RbMoBr$_{4}$ (space group P2$_{1}$/c, #14) / DFT (r2SCAN) / shear modulus G: 6 GPa / tensile modulus: 16 GPa